Simulation summary

compound & symmetry & functional & bulk modulus B$_0$ [GPa] \\
\hline
Na$_7$O$_2$(PO$_4$) & Cm & PBEsol & 42 \\
Ba$_8$Hf$_3$Sb$_4$O$_{24}$ & Cmmm & r2SCAN & 137 \\
silver titanium oxide (Ag$_2$Ti$_4$O$_9$) & P$\bar{3}$c1 & PBEsol & 134 \\
sodium copper tantalum oxide (NaCu$_2$Ta$_4$O$_{12}$) & Immm & r2SCAN & 190 \\
NaBa$_4$SiS$_4$ & I$\bar{4}$ & r2SCAN & 36 \\
zirconium molybdenum oxide (ZrMo$_2$O$_6$) & P2$_1$/c & r2SCAN & 255 \\
PdZr$_8$P$_4$Se$_8$ & R3m & r2SCAN & 71 \\
Mn$_2$Co$_3$Pt$_7$ intermetallic & P$\bar{3}$m1 & r2SCAN & 197 \\
VMo$_7$Ge$_4$Si$_{12}$ & P4/mmm & r2SCAN & 201 \\
Rb$_4$NaVWO$_4$F$_8$ & P2$_1$/m & r²SCAN+rVV10 & 40 \\
Ba2Be2ThO6 & C2/m & r2SCAN & 94 \\
Ni$_4$Ga$_3$Al intermetallic & Im$\bar{3}$m & PBEsol & 177 \\
Zr2Co3Si & R-3m & r2SCAN & 196 \\
manganese aluminum boride (MnAlB) & Cmcm & r2SCAN & 128 \\
Hf$_2$OsCd intermetallic & P4/nmm & r2SCAN & 126 \\
ZnBe$_4$PoTe$_4$ & R3m & r²SCAN+rVV10 & 57 \\